Calculated properties

rock-salt NiO; r2SCAN+U; bulk modulus B: 213 GPa [observed: bulk modulus = 199 GPa (halite, static compression)]
ZrOs8B (space group P-31m); r2SCAN meta-GGA; bulk modulus B: 342 GPa
AgNbF6 (space group Fm-3m); r2SCAN meta-GGA; bulk modulus B: 31 GPa
NaNiRuO4 (space group Pmc21); r2SCAN+U; bulk modulus B: 131 GPa
Ti5Ge4 (space group Pnma); r2SCAN meta-GGA; bulk modulus B: 138 GPa
Sr5B2C4 (space group P4/m); r2SCAN+rVV10; bulk modulus B: 51 GPa
WFe3P2 (space group Pmn2_1); r2SCAN meta-GGA; bulk modulus B: 231 GPa
Sr2AlSbO6 (space group Fm-3m); r2SCAN+rVV10; bulk modulus B: 182 GPa